Formula; Symmetry; Functional; Result
tetragonal KSr2Ta3O10; P4/mmm; DFT-r2SCAN; "mean Bader basin volume V_Bader of K 23.6 Å3; mean Bader basin volume V_Bader of Sr 15.7 Å3; mean Bader basin volume V_Bader of Ta 9.3 Å3; mean Bader basin volume V_Bader of O 15.1 Å3"
cubic NbCr4Sn; F-43m; DFT-r2SCAN; "mean Bader basin volume V_Bader of Nb 15.0 Å3; mean Bader basin volume V_Bader of Cr 12.4 Å3; mean Bader basin volume V_Bader of Sn 18.4 Å3"
monoclinic GdCCl; C2/m; r2SCAN+rVV10; "mean Bader basin volume V_Bader of Gd 16.3 Å3; mean Bader basin volume V_Bader of C 13.8 Å3; mean Bader basin volume V_Bader of Cl 30.7 Å3"
Mn3FeGe2; Ibam; DFT-r2SCAN; "mean Bader basin volume V_Bader of Mn 12.4 Å3; mean Bader basin volume V_Bader of Fe 12.3 Å3; mean Bader basin volume V_Bader of Ge 19.0 Å3"